Simulation summary

When orthorhombic ordered Mg₀.₅Cd₀.₅S₀.₇₅Se₀.₂₅ (Pmm2) is calculated with MACE-MPA-0 (machine-learned potential) (remark: without LO-TO splitting), the highest Γ-point phonon frequency is 309 1/cm.